First-principles data

[PBEsol] Si: the Si(001) surface with 1 Ge, 4 O and 1 H added, and 1 Si removed, structure b84cb2: total energy change from the initial state = -0.32 eV